Within HSE06+BSE, monoclinic RaS2 in C2/c is found to have a binding energy of the lowest zero-momentum exciton of 0.710 eV.
rock salt CaO (-1% isotropic strain within the (111) plane) was studied in HSE06+BSE, where its binding energy of the lowest zero-momentum exciton equals 0.501 eV and its real part of the complex refractive index at 589 nm with excitonic effects equals 2.058. When unstrained CaO (Fm-3m) is measured, the refractive index is 1.838 (free lime in clinker).
Within G0W0+BSE, 1T-HfS2 in P-3m1 (-0.75% biaxial strain in the (0001) plane) is found to have a binding energy of the lowest zero-momentum exciton of 0.233 eV, a lowest bright exciton energy of 2.787 eV and a real part of the complex refractive index at 589 nm with excitonic effects of 3.270. As measured, unstrained HfS2 (P-3m1) has a refractive index of 2.49.
Within G0W0+BSE, SrCaZrPbO6 in R3 is found to have a binding energy of the lowest zero-momentum exciton of 0.527 eV, a lowest bright exciton energy of 3.250 eV and a real part of the complex refractive index at 589 nm with excitonic effects of 2.305.